* Al₃PAs₂ (P6₃mc, hexagonal), -2% axial strain in the [11̄00] direction: HSE06 hybrid DFT calculated electronic band gap 2.08 eV
* MgCdHg₂Se₄ (I4̄2m, tetragonal), +1.6% strain along [100], no Poisson relaxation: HSE06 hybrid DFT calculated electronic band gap 1.03 eV
* Nb₄N₅ (I4/m, tetragonal), (001) in-plane biaxial strain of +1.6%: HSEsol average DOS within approximately ±0.2 eV of the Fermi level 0.171 states/eV per atom, energy relative to the unstrained structure 11.00 meV atom⁻¹, ⟨σ_∥⟩ (tension positive) 9.653 GPa
* NaBiHf₂O₆ (R3, rhombohedral), +1% axial strain in the [112̄0] direction: r2SCAN meta-GGA min. optical phonon freq. at Γ (imag. as negative) 96.31 cm^-1, average ε_∞ 4.609, n_avg (long-wavelength limit, mean over directions) 2.147
* Y₂PdAg (Amm2, orthorhombic): RPA@r2SCAN ΔH_f -0.59 eV atom⁻¹
* PtPd2 (P-3m1): HSE12 mean atomic volume 14.9 A^3/atom
* Ag₄Si (Cmmm, orthorhombic), same cell size and shape as Pd₄Si: r2SCAN meta-GGA average DOS within approximately ±0.2 eV of the Fermi level 0.289 states/eV per atom, Drude plasma energy ħω_p averaged over directions 7.905 eV, (ρλ)_avg over directions 9.163 10⁻¹⁶ Ω m²
* Ba₂Mg₂TeSe₃ (Pm, monoclinic): SevenNet-l3i5 (machine-learned potential) polycrystalline shear modulus in the Voigt-Reuss-Hill approximation 15.93 GPa, VRH Young's modulus 41.03 GPa, maximum zone-centre phonon frequency ω_max of the modelled cell 223.8 cm^-1, energy of mixing ΔE_mix (reference states: BaMgTe₂ and BaMgSe₂, both in space group R3m) 1.298 meV atom⁻¹, Voigt-Reuss-Hill Poisson ratio ν_VRH 0.288, polycrystalline longitudinal sound velocity 3.375 km/s
* Cs₃AgBr₄ (Pm3̄m, cubic): DFT-LDA (remark: doubtful) harmonic average of the effective mass of holes over crystal directions 1.076 m_0
* Bi2SiO5 (Cmc21), -1% biaxial strain in the (100) plane: HSE06 hybrid DFT calculated electronic band gap 4.15 eV
* SrCa₃Zn₂ (P4mm, tetragonal): DFT (PBEsol) bulk modulus B 25 GPa
* Ti3C2N (I4/mmm): PET-OMAD-S (machine-learned potential) polycrystalline shear modulus in the Voigt-Reuss-Hill approximation 166.5 GPa, VRH Young's modulus 412.0 GPa, elastic modulus C11 476.6 GPa, elastic modulus C12 193.2 GPa, elastic modulus C13 115.8 GPa, elastic modulus C33 550.0 GPa
* MgCd₂S₃ (P3m1, trigonal): r2SCAN+D3(BJ)-ATM average ε_∞ 4.799, n_avg (long-wavelength limit, mean over directions) 2.191
* Cd₂ZnSeTe₂ (Cmc2₁, orthorhombic): Stillinger-Weber (force field) polycrystalline shear modulus in the Voigt-Reuss-Hill approximation 25.00 GPa, VRH Young's modulus 64.85 GPa, Voigt-Reuss-Hill Poisson ratio ν_VRH 0.297, polycrystalline longitudinal sound velocity 3.866 km/s, speed of sound (shear waves, polycrystal) 2.078 km/s, Debye temperature from elastic constants 222.7 K
* MgHgTe2 (P3m1), at 2 GPa: r2SCAN meta-GGA min. optical phonon freq. at Γ (imag. as negative) 22.98 cm^-1, mean phonon thermal conductivity κ_ph at a temperature of 300 K 1.471 W/(m K), phonon thermal conductivity perpendicular to the c-axis at 300 K 1.703 W/(m K), lattice thermal conductivity in the c direction at 300 K 1.008 W/(m K), mean phonon thermal conductivity κ_ph at 300 K, excluding phonon-isotope scattering 1.479 W/(m K)
* Mn₂RuSi (F4̄3m, cubic): r2SCAN meta-GGA (remark: doubtful: the run may have ended in a false, metastable or unconverged electronic or spin state) average DOS within approximately ±0.2 eV of the Fermi level 0.615 states/eV per atom, avg. Fermi velocity v_F 3.148 10⁵ m/s, electron spin polarization in an energy window around E_F -34.96 %, maximum local spin moment 3.776 μ_B
* KMgSbCl₆ (P312, trigonal): DFT (PBEsol) bulk modulus B 16 GPa
* Ir₅RhSi₄ (C2/m, monoclinic): r2SCAN+SOC average DOS within approximately ±0.2 eV of the Fermi level 0.210 states/eV per atom
* Sn₅STe₄ (R3̄m, rhombohedral): M08-HX (remark: doubtful) calculated minimum direct band gap 1.964 eV
* KGaO2 (P63/mmc): DFT (PBEsol) (remark: doubtful) harmonic average of the effective mass of holes over crystal directions 1.531 m_0
* TaRuAs (F4̄3m, cubic): SCAN+rVV10 electron effective mass 0.22 m_0
* half-Heusler TiIrAs (F-43m), -1% biaxial strain in the (001) plane: DFT-LDA energy relative to the unstrained structure 2.584 meV atom⁻¹, ⟨σ_∥⟩ (tension positive) -2.239 GPa
* BaSnO₃ (Cmcm, orthorhombic): DFT (PBEsol) Debye temperature from elastic constants 418.5 K; vs expt.: BaSnO3 (Pm-3m): Debye temperature = 497 K (single crystal, calorimetric, flux-grown, undoped)
* Cs2InSb (Amm2): PBEsol+D3(BJ) mean atomic volume 43.8 A^3/atom